DFT results

r2SCAN predicts that Sc5CuAg4 in P4/mmm, no. 123 has an average QTAIM atomic volume of Sc of 12.0 Å^3, an average QTAIM atomic volume of Cu of 23.6 Å^3 and an average QTAIM atomic volume of Ag of 27.3 Å^3.
r2SCAN predicts that NbIr6Al5 in Immm, no. 71 has an average QTAIM atomic volume of Nb of 11.2 Å^3, an average QTAIM atomic volume of Ir of 22.5 Å^3 and an average QTAIM atomic volume of Al of 4.5 Å^3.
r2SCAN gives Y3Ir2Si2 in Cmcm, no. 63 an average QTAIM atomic volume of Y of 15.6 Å^3, an average QTAIM atomic volume of Ir of 29.1 Å^3 and an average QTAIM atomic volume of Si of 17.3 Å^3.
r²SCAN+rVV10 gives CsCa2Br5 in Immm an average QTAIM atomic volume of Cs of 37.7 Å^3, an average QTAIM atomic volume of Ca of 13.9 Å^3 and an average QTAIM atomic volume of Br of 38.1 Å^3.
r²SCAN+rVV10 gives Sn5Sb4Te in Immm, no. 71 an average QTAIM atomic volume of Sn of 25.4 Å^3, an average QTAIM atomic volume of Sb of 31.8 Å^3 and an average QTAIM atomic volume of Te of 34.5 Å^3.
r²SCAN+rVV10 gives TlReOBr4 in C2/m, no. 12 an average QTAIM atomic volume of Tl of 28.1 Å^3, an average QTAIM atomic volume of Re of 12.9 Å^3, an average QTAIM atomic volume of O of 12.6 Å^3 and an average QTAIM atomic volume of Br of 31.6 Å^3.
r2SCAN predicts that V2Fe2Co2GaAl in P-4m2, no. 115 has an average QTAIM atomic volume of V of 9.8 Å^3, an average QTAIM atomic volume of Fe of 14.1 Å^3, an average QTAIM atomic volume of Co of 14.2 Å^3, an average QTAIM atomic volume of Ga of 12.4 Å^3 and an average QTAIM atomic volume of Al of 5.8 Å^3.
r²SCAN+rVV10 predicts that Rb4CuAgP2 in C2/m, no. 12 has an average QTAIM atomic volume of Rb of 28.1 Å^3, an average QTAIM atomic volume of Cu of 22.8 Å^3, an average QTAIM atomic volume of Ag of 28.6 Å^3 and an average QTAIM atomic volume of P of 35.5 Å^3.
r2SCAN predicts that CaLaPt4Sn2 in P-6m2, no. 187 has an average QTAIM atomic volume of Ca of 12.7 Å^3, an average QTAIM atomic volume of La of 20.4 Å^3, an average QTAIM atomic volume of Pt of 24.1 Å^3 and an average QTAIM atomic volume of Sn of 20.3 Å^3.
r²SCAN+U+rVV10 predicts that KLiMoCl6 in Cc, no. 9 has an average QTAIM atomic volume of K of 21.6 Å^3, an average QTAIM atomic volume of Li of 3.5 Å^3, an average QTAIM atomic volume of Mo of 12.4 Å^3 and an average QTAIM atomic volume of Cl of 32.5 Å^3.
r2SCAN predicts that AgGaAl5 in P4/mmm, no. 123 has an average QTAIM atomic volume of Ag of 27.3 Å^3, an average QTAIM atomic volume of Ga of 20.1 Å^3 and an average QTAIM atomic volume of Al of 15.0 Å^3.
r²SCAN+rVV10 predicts that BaLaMn2Se5 in P4/mmm, no. 123 has an average QTAIM atomic volume of Ba of 29.3 Å^3, an average QTAIM atomic volume of La of 21.5 Å^3, an average QTAIM atomic volume of Mn of 12.9 Å^3 and an average QTAIM atomic volume of Se of 31.8 Å^3.
r2SCAN gives CrMn6SnN2 in P4/mmm, no. 123 an average QTAIM atomic volume of Cr of 12.6 Å^3, an average QTAIM atomic volume of Mn of 12.6 Å^3, an average QTAIM atomic volume of Sn of 23.0 Å^3 and an average QTAIM atomic volume of N of 10.1 Å^3.
r²SCAN+U predicts that CsBa2NpO5 in Immm, no. 71 has an average QTAIM atomic volume of Cs of 34.9 Å^3, an average QTAIM atomic volume of Ba of 25.4 Å^3, an average QTAIM atomic volume of Np of 14.9 Å^3 and an average QTAIM atomic volume of O of 16.2 Å^3.
r²SCAN+rVV10 predicts that BaLaCu2Sb2 in P-3m1, no. 164 has an average QTAIM atomic volume of Ba of 28.6 Å^3, an average QTAIM atomic volume of La of 23.2 Å^3, an average QTAIM atomic volume of Cu of 19.4 Å^3 and an average QTAIM atomic volume of Sb of 34.4 Å^3.
r2SCAN gives KNaCaSn in F-43m, no. 216 an average QTAIM atomic volume of K of 22.7 Å^3, an average QTAIM atomic volume of Na of 11.2 Å^3, an average QTAIM atomic volume of Ca of 18.5 Å^3 and an average QTAIM atomic volume of Sn of 70.0 Å^3.